clean NiSi(010) (Pnma setting, b the shortest axis), reacted AlMeCl2 (split into AlCl2 (on Ni and Si) and CH3 (on Si)), coverage 0.89 per nm² | r²SCAN on r²SCAN+rVV10 geometries (remark: the thin slab distorts; the surface is metastable, as it has a lower form; other products may be lower) | work function Φ of the adsorbate/substrate system 5.30 eV
P42/nmc-phase HfO2 whose cation sites are 6.25% Al and whose O sites are 1.56% vacant, the vacancies compensating the dopant, clamped to the polar phase's (111) plane at 0% biaxial strain, in its own lowest orientation, one quasi-random Hf30Al2O63 cell | r²SCAN+rVV10 (remark: not checked against measurements; the tetragonal cell is distorted, and is tetragonal only on average) | short lattice constant of the pseudocubic cell 5.044 Å | intermediate pseudo-cubic cell parameter 5.050 Å | long-axis lattice parameter of the pseudocubic cell 5.195 Å
zinc blende CSi, Pt interstitial | DD-RSH-CAM (remark: a lower state may be missing; a further charge may be stable; this method missed its lab check) | upper limit of the stable charge-state range 2 e | minimum stable charge state 0.00 e
CuAl2 (I4/mcm), Ta on Cu's site | RPBE (remark: not checked against measurements) | E_f − E_f,min for Ta sites, Cu-rich limit bounded by zero native defect formation energy 1.72 eV | E_f − E_f,min for Ta sites, Al-rich limit bounded by zero native defect formation energy 0.58 eV | defect formation energy relative to the lowest-energy Ta site, with chemical potentials halfway between their extremes 1.15 eV
Si, defect pair of a Ga substitutional and the C interstitial, net spin 0 μB at charge +1 and 1 μB at charge 0, in a metastable form at charge 0 | DD-r²SCAN (remark: it has rearranged away from the named sites; one vibration describes it poorly; such values missed their lab check) | S_HR in charge state +1, from the geometry of charge state 0 41 | energy of the effective phonon mode at charge +1, 1D configuration coordinate for the +1/0 transition 11 meV | energy of the effective phonon mode at charge 0, 1D configuration coordinate for the +1/0 transition 11 meV | full width at half maximum of the emission band at 0 K for hole capture at charge 0 0.07 eV
N(CH3)3* on γ-TiAl(110) with Al termination | rev-vdW-DF2 | vibrational zero-point energy change accompanying adsorption 0.07 eV | adsorbate net charge from Bader charge analysis -0.12 e | change in work function due to adsorption of one adsorbate per 1.37 nm² -0.81 eV | ω_max of the adsorbate (harmonic) 3025 cm-1
gaseous PtF2, name: platinum difluoride | ωB97M-V//ωB97X-D3(BJ) | energy change on structural relaxation of the cation after vertical ionization -0.10 eV | energy of the relaxed anion relative to the anion at the neutral geometry -0.22 eV
CH2CHC(ads) → CHCHC(ads) + H(ads) on ε-TaN(10-11) (N termination) | optB88-vdW//rev-vdW-DF2 (remark: the same calculation in rev-vdW-DF2 missed its lab check) | E_a from the adsorbed reactant 1.19 eV
F_O in amorphous In-Ga-Zn-O (In:Ga:Zn = 1:1:4), at an O site originally bonded to Zn at 1.97 Å, Zn at 1.97 Å, In at 2.08 Å, In at 2.48 Å | r²SCAN (remark: a learned potential made the glass; not checked against measurements; one site in one model) | energy change on filling the oxygen vacancy from ½F2 (charge 0 before and +1 after, Fermi level at the conduction band edge, negative if favourable) -4.62 eV | energy change on filling the oxygen vacancy from ½F2 (charge +2 before and +1 after, Fermi level at the conduction band edge, negative if favourable) -4.38 eV
carbon-depositing step CH2C(O)CHC(C)O* → CH2C(O)CHCO* + C* on the (10-11) face of ruthenium | harmonic transition-state theory on RPBE//rev-vdW-DF2 | log₁₀ of the forward rate constant k_f (s⁻¹) at 200 °C 4.0 | log₁₀ of the forward rate constant k_f (s⁻¹) at 300 °C 5.8 | log₁₀ of the forward rate constant k_f (s⁻¹) at 400 °C 7.0 | log10(k_rev/s⁻¹) at 300 °C, per site at unit coverages -2.3
L12 Rh3V | GGA-PBEsol (remark: not checked against measurements) | resistivity–mean free path product, constant-λ approximation 9.03 ×10⁻¹⁶ Ω m²
amorphous Ta2O5 with 4.7 OH per nm², reaction C5H13O2Si* + H* → C3H8 + C2H6O2Si* at a full inhibitor layer of trimethoxy(propyl)silane (bound by Si(nPr)(OMe)3 + H* → SiC5H13O2* + CH4O; 1.6 per nm²), 1.27 nm² cell | ωB97M-V//r²SCAN+rVV10 (remark: r2SCAN+rVV10 missed its lab check on layers' densities and losses; one patch of a glass that a learned potential made; the slab has a lower form) | activation energy (E_act) 2.07 eV | ΔE_r (gaseous product desorbed) 0.52 eV
P42/nmc-phase HfO2 whose cation sites are 18.8% Al and whose O sites are 4.69% vacant, the vacancies compensating the dopant, stress-free, one quasi-random Hf26Al6O61 cell | GGA-PBEsol (remark: not checked against measurements; the tetragonal cell is distorted, and is tetragonal only on average) | short lattice constant of the pseudocubic cell 4.979 Å | intermediate pseudo-cubic cell parameter 5.043 Å | long-axis lattice parameter of the pseudocubic cell 5.136 Å
amorphous WO3 with 4.1 OH per nm² (a model of tungsten's native oxide), reaction O-H* + Ru(EtCp)2 → O-Ru(EtCp)* + EtCpH (Ru(EtCp)2 = bis(ethylcyclopentadienyl)ruthenium), 1.46 nm² cell, gas at 10 Pa | transition-state theory on optB88-vdW//r²SCAN+rVV10 (remark: not checked against measurements; one patch of a glass that a learned potential made) | Arrhenius activation energy for desorption of the gaseous product at 250 °C 1.22 eV | log10 of the rate coefficient for desorption of the gaseous product in s⁻¹ at 250 °C 7.8
the gas-phase dissociative electron attachment e⁻ + HfI(NMe2)2 → Hf(NMe2)2 + I⁻ | B2GP-PLYP-D3(BJ)//ωB97X-D3(BJ) (remark: not checked against measurements) | E_th (thermochemical, 0 K) 0.92 eV
monoclinic (P21/c) ZrO2 with Gd on 12.5% of the cation sites and Nb on 12.5% of the cation sites, stress-free, one quasi-random Zr24Gd4Nb4O64 cell | r²SCAN+rVV10 | mass density 6.186 g/cm^3 | effective polar phonon frequency ω_eff 329 cm-1
amorphous phase of In-Ga-Zn-O with 2:3:1 cation stoichiometry, O atom (bonded to 1 In and 3 Ga; 2.46 Å from the defect) at interstitial H (charge +1; as a hydroxyl; nearest metals Ga at 2.4 Å, Ga at 2.5 Å, Ga at 2.8 Å, Ga at 2.8 Å and In at 3.2 Å) | r²SCAN (remark: not checked against measurements; a learned potential made the glass; without the cell's charged background, about 0.2 eV higher per unit of positive charge; with the core hole its sign may differ) | initial-state ΔBE(O 1s) vs. the O mean in the defect-free film 0.64 eV | O 1s binding energy shift in the initial-state approximation, relative to the same atom without the defect 0.17 eV
dissociation of NbBr2 into NbBr and Br in the gas phase | PBE0-D3(BJ)//ωB97X-D3(BJ) (remark: not checked against measurements) | D_0 4.29 eV
amorphous HfO2 with 6.7 OH per nm², (cyclopentadienyl)tris(dimethylamido)hafnium adsorbed on a full inhibitor layer of trichloro(propyl)silane (bound by Si(nPr)Cl3 + H* → SiC3H7Cl2* + HCl; 2.5 per nm²), 1.19 nm² cell, gas at 10 Pa | transition-state theory on ωB97M-V//r²SCAN+rVV10 (remark: not checked against measurements; one patch of a glass that a learned potential made; with estimated vibrations) | log₁₀ of the equilibrium fractional surface coverage of the undissociated molecule at 250 °C, reactions excluded -7.1
gallium arsenide (GaAs) (F-43m, No. 216), Tl on Ga's site at the extrinsic stacking fault on (111), charge 0 | r²SCAN (VASP) (remark: not checked against measurements) | E_seg at the site nearest the fault plane, negative for binding 0.000 eV | segregation energy at the lowest-energy site near the fault (negative = bound) -0.033 eV
SiBr4/Mo3Si(110) (Si-terminated) | rev-vdW-DF2 | vibrational zero-point energy change accompanying adsorption 0.01 eV | adsorbate net charge from Bader charge analysis -0.05 e | change in work function due to adsorption of one adsorbate per 1.35 nm² -0.47 eV | ω_max of the adsorbate (harmonic) 464 cm-1
low-density a-InGaZnO4 model with ρ = 4.75 g·cm⁻³, O atom (bonded to 2 In and 1 Ga; 3.98 Å from the defect) at an O vacancy (charge +2; the missing O was bonded to 1 In, 1 Ga and 1 Zn; nearest metals In at 2.4 Å, Zn at 2.5 Å, Ga at 3.0 Å, Ga at 3.4 Å and Zn at 3.8 Å) | HSE06 on r²SCAN geometries (remark: such values missed their lab check; a learned potential made the glass; includes a lasting rearrangement of the glass) | C_Q(¹⁷O) 5.09 MHz
gas-phase dissociation Sn(O2CH)⁻ (rearranged) → Sn + O2CH⁻ | ωB97M-V//ωB97X-D3(BJ) (remark: not checked against measurements; an atom's spin-orbit lowering may be too small) | ΔE_diss(0 K) 1.58 eV
amorphous Si3N4 with 4.3 NH2 and 4.3 NH per nm², tetrakis(dimethylamido)hafnium adsorbed on a full inhibitor layer of butylamine (bound by BuNH2 → C4H11N*; 1.7 per nm²), less one molecule per cell,, 1.16 nm² cell | rev-vdW-DF2//r²SCAN+rVV10 (remark: not checked against measurements; one patch of a glass that a learned potential made; the slab has a lower form) | molecular ΔE_ads (negative for binding) -1.19 eV
SiI2 on Ni-terminated δ-Ni2Si(100), indexed with b < a < c | r²SCAN+rVV10//rev-vdW-DF2 (remark: the same calculation in rev-vdW-DF2 missed its lab check on binding energies; a bond is so stretched that an adsorbate may be little more than its pieces) | Gibbs adsorption energy within the harmonic approximation at 200 °C and 10 Pa -2.64 eV | Gibbs adsorption energy within the harmonic approximation at 300 °C and 10 Pa -2.38 eV | Gibbs adsorption energy within the harmonic approximation at 400 °C and 10 Pa -2.11 eV
N on O's site in a stack of amorphous Al2O3 between Mo(110) electrodes with 6.2 more O per nm², 1.0 Å from the electrode's outer plane at interface 1, at a site bonded to 1 Al + 3 Mo, 8.9×10¹³ per cm² | LAK (remark: one site in one model; the defect moves or rebonds away from this site; includes a wider rearrangement of the stack; only its sign was checked against measurements) | ΔΦ_e, positive for increasing effective work function 0.11 eV
uncovered (111) face of CoSi2 with a terminal silicon–cobalt–silicon trilayer, F atom (bonded to Si of the surface; one of 2 alike) of reacted F2 (split into 2 × F (on Si)), coverage 0.91 per nm² | r²SCAN+rVV10 (remark: other products may be lower) | adsorbate–substrate bond distance d(F–Si) 1.60 Å | perpendicular height above the outermost heavy atom of the adsorbate-free substrate 1.5 Å
the aqueous cleavage of the Si-Si bond of SiH(SiH3)2-SiH3 (a cluster model of silicon) by F⁻, 3 further explicit waters, etchant at 1 mol/L, an alternative to the lowest path found, direct path with no adduct | r²SCAN-D4/SMD//B3LYP-D4 (remark: this method missed its lab check) | largest free energy barrier at 25 °C measured from the reactants or any preceding minimum 125.3 kJ/mol
the gas-phase dissociative electron attachment e⁻ + GaMe2Et → GaMe2⁻ + C2H5 | r²SCAN-D4//ωB97X-D3(BJ) (remark: not checked against measurements) | E_th (thermochemical, 0 K) 1.85 eV
alpha-Al2O3 (R-3c, No. 167), Li interstitial, charge +1, no free-carrier scattering, 1e20 defects/cm³, averaged over directions | r²SCAN + T-matrix and Boltzmann transport (remark: this method missed its lab check on dopants that give free carriers; the defect's scattering is probably a little low) | κ_L reduction at 300 K 7.9 % | additional thermal resistivity at 300 K 2.2 m K/kW
gaseous GeHMe2, name: hydridodimethylgermanium | PBE0-D3(BJ)//ωB97X-D3(BJ) (remark: not checked against measurements) | ionization energy without geometry relaxation 7.67 eV | IP_ad 6.74 eV | vertical electron affinity EA_v 0.49 eV | EA_adiab 1.17 eV | vertical electron detachment energy of the anion 1.69 eV
CH3NHCCH2* dissociation to CH2CNHCH2* + H* at the (111) surface of nickel | RPBE//rev-vdW-DF2 (remark: not checked against measurements) | reaction energy E_rxn, non-interacting separate adsorbates 0.28 eV